Calculated properties

formula	space group	case	functional	remark	result
MnIr2Al4	-	(0001) film, about 13 Å thick (on the ordered crystal's own axes), with In for the outermost Al	HSE06	-	calculated VBM–CBM gap 0.00 eV
MnRh4AuGa2	P4/mmm	neutral Mn vacancy, 32-atom cell	PBEsol	-	DOS near E<sub>F</sub> (about ±0.4 eV) 0.866 states/eV per atom; degree of spin polarisation around E<sub>F</sub> 16.41 %; net spin magnetic moment per cell 7.991 μB; highest spin magnetic moment among all atomic sites 2.796 μB
MgCd<sub>2</sub>Se<sub>3</sub>	Cm	neutral point defect V<sub>Se</sub> (site 6 of 6), 24-atom simulation cell, with respect to the elemental phases	r2SCAN-L	doubtful: it includes the strain energy of another functional's geometry	defect formation energy 2.90 eV
Ge<sub>6</sub>SiC(010) slab	Cm	7.5 Å thick film	optB88-vdW	-	E<sub>vac</sub> − E<sub>CBM</sub> 4.27 eV